Simulation summary

Formula & Case & Theory & Remark & Electric quadrupole coupling constant C_Q of the O-17 nucleus [MHz] & EFG asymmetry parameter η \\
\hline
amorphous InGaZnO4 & O atom (bonded to 2 In, 1 Ga and 1 Zn; 2.74 Å from the defect) at an O vacancy holding one H (charge -1; as H on metal; the missing O was bonded to 2 Ga and 1 Zn; nearest metals Ga at 1.9 Å, Zn at 2.1 Å, Ga at 2.7 Å, Ga at 3.1 Å and Zn at 3.4 Å) & r2SCAN & such values missed their lab check; a learned potential made the glass; it may ionize in a larger cell; metals trap two of the electrons, and in HSE06 such forms are almost never as stable as charge +1 & -2.45 & 0.76 \\